Calculated properties

r²SCAN+rVV10 predicts that Ca₄Te₂SeS (space group P2/m) has a ⟨V_Bader⟩(Ca) of 14.1 Å3, a ⟨V_Bader⟩(Te) of 45.9 Å3, a ⟨V_Bader⟩(Se) of 39.0 Å3 and a ⟨V_Bader⟩(S) of 36.2 Å3.
r²SCAN gives La8Co2Pt3 (space group C2/m) a ⟨V_Bader⟩(La) of 31.3 Å3, a ⟨V_Bader⟩(Co) of 26.7 Å3 and a ⟨V_Bader⟩(Pt) of 33.8 Å3.
r²SCAN+rVV10 predicts that C24H18Cl4N2O8 (space group P-1) has a ⟨V_Bader⟩(C) of 8.9 Å3, a ⟨V_Bader⟩(H) of 4.9 Å3, a ⟨V_Bader⟩(O) of 16.3 Å3, a ⟨V_Bader⟩(N) of 13.7 Å3 and a ⟨V_Bader⟩(Cl) of 27.2 Å3.
r²SCAN predicts that Sc₃Hf₄NbN₈ (space group R3̄m) has a ⟨V_Bader⟩(Sc) of 8.8 Å3, a ⟨V_Bader⟩(Hf) of 10.7 Å3, a ⟨V_Bader⟩(Nb) of 12.6 Å3 and a ⟨V_Bader⟩(N) of 12.5 Å3.